DFT results

We ran r2SCAN on CaCu$_{2}$Si$_{2}$ (I4/mmm) and found that its LSPR quality factor −ε′/ε″ (λ = 555 nm) is 0.00, its optical reflectance for 555 nm light is 33 %, its daylight transmittance at a film thickness of 10 nm is 47 %, its reflectance difference between polarizations at 555 nm is 6 points and its intermediate principal plasma energy normalized to the largest is 0.85.